DFT results

In2AlGaO6 (Cm)
functional: PBEsol
formation energy: -1.99 eV per atom

orthorhombic Bi5Ga6Sb (Pmm2), neutral V(Ga) center (site 2 of 4), 24-atom cell
functional: r2SCAN
density of states within about 0.4 eV of the Fermi level: 0.340 states/eV per atom

rhombohedral InO4ScZn (R3m), neutral Zn(i) center, 28-atom cell
functional: PBEsol
computed widest gap near the Fermi level: 1.390 eV
computed gap between filled and empty levels: 0.024 eV

trigonal N2ScY (P3m1), Zr(Y) center (site 2 of 3), 16.7% Zr
functional: LDA
lattice constant a: 3.256 Å
lattice constant c: 15.97 Å
mean distance from the doped site to its 6 nearest neighbours: 2.257 Å
change in volume per atom: -1.746 %